hybrid DFT (HSE06) gives a neutral Sb-on-P antisite in InGaPSb (space group I212121) (32-atom cell, from the pure elements) (remark: doubtful: it includes the strain energy of another functional's geometry) a defect formation energy of 0.5 eV.
WC predicts that F_O (6-fold site) in BiSr2RbO5 (space group Immm) (site fraction 1/20) (remark: doubtful: it includes the strain energy of another functional's geometry) has a ΔE_sub of -1.1 eV.
DFT (r2SCAN) gives In3Al3PAs5 (space group Pm) an a-axis length of 7.164 angstrom, a length of lattice vector b of 4.136 angstrom and a cell length c of 10.16 angstrom.
hybrid DFT (HSE06) gives Hg4Cd4S5Te3 (space group Pm) a calculated HOMO-LUMO energy gap ΔEHL of 0.029 eV.
DFT (r2SCAN) predicts that Si_Sn in SnCu4Au (space group F-43m) (site fraction 1/4) (remark: doubtful: a label or description may not fit the structure that was computed) has an a-axis length of 6.967 angstrom.
DD-PBE0 gives argyrodite Li6PO5Cl a calculated largest spacing between adjacent energy levels near the Fermi level of 9.360 eV and a calculated HOMO-LUMO energy gap ΔEHL of 9.360 eV.
hybrid DFT (HSE06) predicts that Mn_Co in NiCoAs (space group F-43m) (site fraction 1/8) has a ΔE_sub of 1.2 eV.
DFT (r2SCAN) gives H_i^× in Al3InPAs3 (space group P3m1) (48-atom simulation cell) a maximum host-atom displacement of 0.485 angstrom.
DFT (r2SCAN) predicts that the (101) surface of Sc3Co2Zn (space group P4/mmm) (11.8 Å film) (remark: doubtful: it includes the strain energy of another functional's geometry) has an E_surf of 2.0 J/m^2.
DFT (PBEsol) predicts that Zn_Si^× in ZnNb4Si (space group P4/mcc) (24-atom cell, μi = μi(pure element)) has a defect formation energy of 2.0 eV.
DFT (PBEsol) gives the (110) Ni4Rh surface (space group I4/m) (slab thickness = 4.0 Å) an E_surf of 2.8 J/m^2.
PBEsol+D3(BJ) gives a freestanding sheet of CuAgS6 (space group C2/m) (1L nanosheet) an electronic density of states near the Fermi level (within about 0.2 eV) of 0.354 states/eV per atom.